Simulation summary

compound, space group, functional, modulus of rigidity [GPa], Young's modulus [GPa], lab value
In1 Pd3 Tm2, P-3m1, r2SCAN, 31, 86, -
Co1 Sc2, I4/mcm, r2SCAN+rVV10, 13, 36, -
cadmium titanate, Pna21, r2SCAN, 81, 209, "CdTiO3 (perovskite, Pnma): shear modulus 98 GPa (isotropic aggregate value)"
monoclinic FeAsO4, P21/c, r2SCAN+U, 41, 105, -
Mg1 O10 V4, P-1, r2SCAN, 51, 125, -
Ge1 Ni1 Pd1, P4/nmm, r2SCAN, 58, 157, -
Dy4 Hg1 Se2, R-3m, r2SCAN+rVV10, 31, 82, -
Au1 K2 Sb1, Cmcm, r2SCAN, 9, 23, -
Fe3 Mn1 Si4, R3, r2SCAN, 115, 292, -
In1 Mg3 Pt2, Fd-3m, r2SCAN, 33, 89, -
Nb1 Os1 Ta2, Fm-3m, r2SCAN, 108, 284, -
Li4 Nb2 O16 Ti3 V3, Cm, r2SCAN, 70, 179, -
barium yttrium oxide, Pnma, r2SCAN, 64, 163, Young's modulus 108 GPa (orthorhombic)
VCl3·6H2O, P21/c, r2SCAN+rVV10, 9, 23, -
Bi2 In2 La5, Cmce, r2SCAN, 21, 54, -
Mn5Co, Cmmm, r2SCAN, 63, 155, -
Ga1 Nb36 Si23, Pmm2, r2SCAN, 120, 300, -
double perovskite Sr2AlTaO6, Fm-3m, r2SCAN, 118, 292, -
Ge2 Hf1 Zr2, P4/mbm, r2SCAN, 89, 218, -
As1 Mg2 N3, Cmc21, r2SCAN, 77, 196, -
Li1 Sn1 Te2, R-3m, r2SCAN, 22, 54, -
ordered In0.5GaAl0.5O3, P-1, r2SCAN+rVV10, 78, 203, -
In12 O28 Os1 V3, Imm2, r2SCAN, 68, 180, -
F6 K4 Mn1, R-3c, r2SCAN+U, 19, 48, -